{"compound": "Sc3Ir4Zn", "space_group": "P4/mmm", "system": "(110) surface", "method": "RPBE", "O adsorption energy (RPBE) [eV]": -1.30}
{"compound": "Sn3AuRb", "space_group": "I4mm, tetragonal", "method": "r²SCAN", "average volume per atom [Å³/atom]": 29.0}
{"compound": "FeTi2O10P2", "space_group": "P21/c, monoclinic", "method": "r²SCAN+U", "remark": "the magnetic order is undecided", "magnetization M [μB/atom]": 0.27}
{"compound": "Nb8Zn15CaN24", "space_group": "P1, triclinic", "method": "r²SCANh", "calculated energy band gap [eV]": 3.10}
{"compound": "Ni5SiB", "space_group": "P4/mmm, tetragonal", "method": "r²SCAN", "formation energy per atom [eV atom⁻¹]": -0.34}
{"compound": "Zn2CdSe3", "space_group": "Cc, monoclinic", "system": "P replacing Se (P_{Se})", "method": "the study of a defect (r²SCAN+rVV10, against HSE06's band edges, with one trapped carrier's self-interaction removed)", "defect formation energy (DFE) with EF at the center of the band gap, under defect-favoring growth conditions [eV]": 0.59, "mid-gap defect formation energy minimised over sites and allowed chemical potentials [eV]": 0.59}
{"compound": "Hf3InN2", "space_group": "P63/mmc, hexagonal", "system": "(20-21) surface plane", "method": "LDA", "surface energy [J/m^2]": 1.95}
{"compound": "Ba3SbN", "space_group": "Pnma, orthorhombic", "method": "r²SCAN", "crystal density [g/cm3]": 5.43, "signed distance to the hull of all other phases (positive above) [meV per atom]": 59, "atomisation energy per atom [eV atom⁻¹]": 3.72}